First-principles data

At the r2SCAN meta-GGA level, a pair made of a titanium monovacancy and hydrogen at an interstitial site (V_{Ti}–H_{i}) in rutile titanium dioxide (P42/mnm) (charge -3) (remark: such values missed their lab check, which had only other elements) shows an initial-state chemical shift of the titanium 2p binding energy for one atom 3.7 Å from the centre of the defect, referenced to the perfect lattice of -0.28 eV and an initial-state chemical shift of the titanium 2p binding energy for one atom 4.0 Å from the centre of the defect, referenced to the perfect lattice of -0.34 eV.